Simulation summary

Crystal	Space group	Theory	Volume [Å³/atom]
Cd4SeTe3	P-4m2	PET-OMAD-S (machine-learned potential)	33